DFT results

ordered K0.5Li0.5NbO3 in R3 was studied in DFT (PBEsol), where its calculated energy gap equals 3.97 eV.

TaSbO5 in Pm was studied in GW (G0W0@PBE), where its calculated direct gap Eg,dir equals 3.457 eV.

Within DFT (PBEsol), BaCa3Al2Nb2O12 in I4mm is found to have a frequency of the lowest Γ-point optical mode (negative values denote imaginary frequencies) of -178.4 cm-1.

MoCu in R-3m was studied in DFT (PBEsol), where its V/N equals 13.8 Å3/atom.

AgAu in Pm-3m was studied in MS2, where its calculated energy gap equals 0.00 eV.

Within DFT (PBE), ordered Ta0.25Nb0.75N in Pmm2 (uniaxial strain ε = -1.5% along [010]) is found to have a calculated energy gap of 0.35 eV.

Within DFT (PBE), ordered K0.5Li0.5HO in Amm2 is found to have a formation energy of -1.27 eV per atom.

ordered AlSe0.5S0.5 in Pmn2_1 (uniaxial strain ε = -0.8% along [100]) was studied in PET-OMat-S (machine-learned potential), where its V/N equals 25.2 Å3/atom.